First-principles data

| Crystal | Symmetry | Case | Functional | Remark | Result |
|---|---|---|---|---|---|
| MgLaNi4 | F-43m | - | AM05 | - | density of states N(E) averaged over approximately EF ± 0.4 eV 0.893 states/eV per atom |
| SrPdGe3 | #107 | Cd_Pd, 1-in-5 replacement | PBEsol | - | density of states N(E) averaged over approximately EF ± 0.4 eV 0.307 states/eV per atom |
| Ti2Ru3IrAl2 | #123 | - | r2SCAN+rVV10 | - | density of states N(E) averaged over approximately EF ± 0.4 eV 0.309 states/eV per atom |
| TaMoS2Se2 | #156 | - | r2SCAN | - | density of states N(E) averaged over approximately EF ± 0.4 eV 0.338 states/eV per atom |
| Ta4Se9S3 | Pm | - | rev-vdW-DF2 | - | density of states N(E) averaged over approximately EF ± 0.4 eV 0.225 states/eV per atom; ΔE_mix vs. P21/m TaSe3 and P21/m TaS3 5.880 meV per atom |
| Mg3Sc2Co2 | #10 | - | N12 | - | density of states N(E) averaged over approximately EF ± 0.4 eV 0.809 states/eV per atom |
| Ba3MgAg2 | P4/mmm | Cu substituting for Ag, 1 in 8 | HSE06 | - | density of states N(E) averaged over approximately EF ± 0.4 eV 0.803 states/eV per atom |
| MgSc3Au2 | P4/mmm | - | vdW-DF-C09 | - | density of states N(E) averaged over approximately EF ± 0.4 eV 0.925 states/eV per atom |
| Y3TaPt12 | #123 | neutral Pt_Y (site 2 of 2), calculated in a cell of 32 atoms | PBEsol | - | density of states N(E) averaged over approximately EF ± 0.4 eV 0.629 states/eV per atom |
| 2H-TaS2 | - | As_Ta, 1-in-8 replacement | optB86b-vdW | doubtful: the cells may differ in a second way, such as a distortion that only some of them made, so their differences needn't come from the stated change | density of states N(E) averaged over approximately EF ± 0.4 eV 0.509 states/eV per atom |
| Hf2ZrNbS8 | Pm | neutral S interstitial, 24-atom cell | HISS | - | density of states N(E) averaged over approximately EF ± 0.4 eV 0.016 states/eV per atom |
| Pd3Te2Se2 | #8 | - | r2SCAN | - | density of states N(E) averaged over approximately EF ± 0.4 eV 0.484 states/eV per atom; isotropic shear modulus μ (Hill approximation) 23.10 GPa; Hill-averaged Young's modulus 63.18 GPa; ΔE_mix vs. C2/m Pd3Te4 and C2/m Pd3Se4 7.507 meV per atom; ν_VRH 0.368; polycrystalline longitudinal elastic wave velocity vl 3.706 km s⁻¹ |
| RuN2 | #58 | Bi_Ru, 1-in-8 replacement | WC | - | density of states N(E) averaged over approximately EF ± 0.4 eV 0.428 states/eV per atom |
| Sc3InO | #166 | N_O, 1-in-7 replacement | PBEsol | - | density of states N(E) averaged over approximately EF ± 0.4 eV 0.632 states/eV per atom |
| Hf3ZrSb2As2 | #156 | neutral Sb_As (next to 6 Hf), calculated in a cell of 32 atoms | HSE06 | - | density of states N(E) averaged over approximately EF ± 0.4 eV 0.235 states/eV per atom |
| Pd3In | #221 | Bi_Pd, 1-in-24 replacement | r2SCAN+SOC | - | density of states N(E) averaged over approximately EF ± 0.4 eV 0.440 states/eV per atom |